DFT results

hexagonal ordered Sn0.5Ge0.5 [#194]
functional: DFT (r2SCAN)
ΔEf: 0.30 eV atom⁻¹

rhombohedral Y2Hf2Ir3 intermetallic [#166]
functional: TM
remark: doubtful: it includes the strain energy of another functional's geometry
ΔEf: -0.80 eV atom⁻¹

ZnI2, sheet
functional: hybrid DFT (HSE06)
E_vac − E_VBM: 6.77 eV

rhombohedral Ga5NP2As2 [#160]
functional: PET-OMAD-S (machine-learned potential)
mean atomic volume: 19.3 Å3/atom

SrCuSn [P63/mmc]
functional: DFT (PBEsol)
remark: without LO-TO splitting
highest optical phonon frequency at Γ: 204 cm^-1

Ni3AuSn2Sb [Cm], +1% biaxial strain in the (001) plane
functional: DFT (r2SCAN)
lattice constant a: 12.13 Å
unit-cell edge length b: 4.083 Å
c lattice constant: 5.222 Å
ρ_calc: 9.916 g/cc
mean nearest-neighbour distance: 2.572 Å
shortest Au–neighbor distance in the first coordination shell: 2.613 Å

rhombohedral lead tin cadmium telluride (Pb2SnCdTe4) [#166]
functional: DFT (r2SCAN)
lattice constant a: 4.512 Å
c lattice constant: 44.15 Å
ρ_calc: 7.397 g/cc
mean nearest-neighbour distance: 3.160 Å

CoAg6Al [P4/mmm]
functional: EAM (force field)
remark: not the ground state
elastic stiffness c44: 54.94 GPa
frequency of the highest optical mode at Γ in the computed cell: 237.2 cm^-1
isotropic Poisson ratio (VRH): 0.345
polycrystalline longitudinal sound velocity: 4.168 km/s
transverse elastic wave velocity in the polycrystal: 2.025 km/s
Debye temperature (elastic): 267.5 K